{"formula": "ordered In0.5Ga0.5Se0.5Te0.5", "sg": "#160", "xc": "HSE06@PBE", "calculated min. direct gap [eV]": 0.861}